Calculated properties

NiCp(NO) adsorbed on Si-terminated NiSi2(111) precovered with 15.6 Si per nm², 1.15 nm² cell by rev-vdW-DF2 (remark: the surface itself rearranges) → shortest interfacial Ni–Si bond, adsorbate Ni to surface Si 2.19 Å, shortest interfacial N–Si bond, adsorbate N to surface Si 1.75 Å, shortest interfacial O–Si bond, adsorbate O to surface Si 1.70 Å, longest Ni-C bond length in the adsorbate 2.18 Å, longest C-C bond length in the adsorbate 1.45 Å, d_Ni–N of the adsorbed species 1.86 Å